beta-Ga2O3 (C2/m, monoclinic), Sn-Zn pair (Sn(Ga)–Zn(Ga)), ground-state configuration in each charge state / hybrid DFT (HSE06) (remark: not checked against measurements) / ΔEf (q = 0) at a hydrostatic volume change ΔV/V0 = -1.5% 168 meV / ΔEf (q = 0) at a hydrostatic volume change ΔV/V0 = +1.5% -165 meV / formation energy at -2% (001) biaxial strain relative to the unstrained crystal, q = 0 309 meV / formation energy at +2% (001) biaxial strain relative to the unstrained crystal, q = 0 -325 meV / change in defect formation energy at -1% strain under uniaxial stress along [100], charge state 0 34 meV / change in defect formation energy at +1% strain under uniaxial stress along [100], charge state 0 -34 meV
HfO2 (Pca21), N on O's site next to Sr on Hf's site, in its lowest form at each charge / hybrid DFT (HSE06) (remark: not checked against measurements) / hydrostatic strain-induced shift in formation energy for charge state q = -1 at ΔV/V = -1.5%, with EF at the valence band maximum 290 meV / hydrostatic strain-induced shift in formation energy for charge state q = -1 at ΔV/V = +1.5%, with EF at the valence band maximum -281 meV / strain-induced shift in formation energy under -2% in-plane biaxial strain on (001), q = -1, EF = E_VBM 368 meV / strain-induced shift in formation energy under +2% in-plane biaxial strain on (001), q = -1, EF = E_VBM -368 meV / ΔEf (q = -1, EF = E_VBM) at -1% strain under uniaxial stress along [100] 74 meV / ΔEf (q = -1, EF = E_VBM) at +1% strain under uniaxial stress along [100] -72 meV
cubic BAs (F-43m, cubic), C-vacancy pair (C(As)–Vac(B)), ground-state configuration in each charge state / hybrid DFT (HSE06) (remark: not checked against measurements) / hydrostatic strain-induced shift in formation energy for charge state q = -2 at ΔV/V = -1.5%, with EF at the valence band maximum -181 meV / hydrostatic strain-induced shift in formation energy for charge state q = -2 at ΔV/V = +1.5%, with EF at the valence band maximum 164 meV / ΔEf at -2% biaxial strain in the (001) plane, lowest-energy defect orientation, q = -2, EF = E_VBM -759 meV / ΔEf at +2% biaxial strain in the (001) plane, lowest-energy defect orientation, q = -2, EF = E_VBM -181 meV / change in defect formation energy at -1% strain under uniaxial stress along [110] for charge state -2, most favorable orientation, Fermi level at the VBM -341 meV / change in defect formation energy at +1% strain under uniaxial stress along [110] for charge state -2, most favorable orientation, Fermi level at the VBM -74 meV
4H-SiC (P6_3mc, hexagonal), Mg-O pair (Mg(Si)–O(i)), ground-state configuration in each charge state / hybrid DFT (HSE06) (remark: not checked against measurements) / ΔEf (q = 0) at a hydrostatic volume change ΔV/V0 = -1.5% 348 meV / ΔEf (q = 0) at a hydrostatic volume change ΔV/V0 = +1.5% -342 meV / formation energy at -2% (001) biaxial strain relative to the unstrained crystal, q = 0 650 meV / formation energy at +2% (001) biaxial strain relative to the unstrained crystal, q = 0 -684 meV / E_form(ε = -1%) − E_form(ε = 0), uniaxial σ ∥ [100], q = 0, lowest-energy orientation 117 meV / E_form(ε = +1%) − E_form(ε = 0), uniaxial σ ∥ [100], q = 0, lowest-energy orientation -145 meV
fluorite CaF2, O-vacancy pair (O(F)–Vac(F)), ground-state configuration in each charge state / hybrid DFT (HSE06) (remark: the supercell may bias an open shell's anisotropy; not checked against measurements) / hydrostatic strain-induced shift in formation energy for charge state q = +1 at ΔV/V = -1.5%, with EF at the valence band maximum 22 meV / hydrostatic strain-induced shift in formation energy for charge state q = +1 at ΔV/V = +1.5%, with EF at the valence band maximum -24 meV / ΔEf at -2% biaxial strain in the (001) plane, lowest-energy defect orientation, q = +1, EF = E_VBM 78 meV / ΔEf at +2% biaxial strain in the (001) plane, lowest-energy defect orientation, q = +1, EF = E_VBM 22 meV / change in defect formation energy at -1% strain under uniaxial stress along [110] for charge state +1, most favorable orientation, Fermi level at the VBM 5 meV / change in defect formation energy at +1% strain under uniaxial stress along [110] for charge state +1, most favorable orientation, Fermi level at the VBM 2 meV
cubic diamond (C), Sn-C pair (Sn(C)–C(i)), ground-state configuration in each charge state / hybrid DFT (HSE06) (remark: depends on the cell's size; the spin is unsure) / ΔEf (q = 0) at a hydrostatic volume change ΔV/V0 = -1.5% 1186 meV / ΔEf (q = 0) at a hydrostatic volume change ΔV/V0 = +1.5% -1156 meV / formation energy shift for q = 0 under -2% in-plane biaxial strain on (001), energetically preferred orientation 2005 meV / formation energy shift for q = 0 under +2% in-plane biaxial strain on (001), energetically preferred orientation -3102 meV / E_form(ε = -1%) − E_form(ε = 0), uniaxial σ ∥ [110], q = 0, lowest-energy orientation 456 meV / E_form(ε = +1%) − E_form(ε = 0), uniaxial σ ∥ [110], q = 0, lowest-energy orientation -848 meV
GaP, Mg-O pair (Mg(Ga)–O(P)), ground-state configuration in each charge state / hybrid DFT (HSE06) (remark: not checked against measurements) / hydrostatic strain-induced shift in formation energy for charge state q = -2 at ΔV/V = -1.5%, with EF at the valence band maximum -78 meV / hydrostatic strain-induced shift in formation energy for charge state q = -2 at ΔV/V = +1.5%, with EF at the valence band maximum 66 meV / ΔEf at -2% biaxial strain in the (001) plane, lowest-energy defect orientation, q = -2, EF = E_VBM -489 meV / ΔEf at +2% biaxial strain in the (001) plane, lowest-energy defect orientation, q = -2, EF = E_VBM -280 meV / change in defect formation energy at -1% strain under uniaxial stress along [110] for charge state -2, most favorable orientation, Fermi level at the VBM -213 meV / change in defect formation energy at +1% strain under uniaxial stress along [110] for charge state -2, most favorable orientation, Fermi level at the VBM -116 meV
zinc-blende ZnS (F-43m), Ag on Zn's site next to interstitial H, in its lowest form at each charge / hybrid DFT (HSE06) (remark: not checked against measurements) / ΔEf (q = 0) at a hydrostatic volume change ΔV/V0 = -1.5% 114 meV / ΔEf (q = 0) at a hydrostatic volume change ΔV/V0 = +1.5% -112 meV / formation energy shift for q = 0 under -2% in-plane biaxial strain on (001), energetically preferred orientation 113 meV / formation energy shift for q = 0 under +2% in-plane biaxial strain on (001), energetically preferred orientation -132 meV / E_form(ε = -1%) − E_form(ε = 0), uniaxial σ ∥ [110], q = 0, lowest-energy orientation 26 meV / E_form(ε = +1%) − E_form(ε = 0), uniaxial σ ∥ [110], q = 0, lowest-energy orientation -35 meV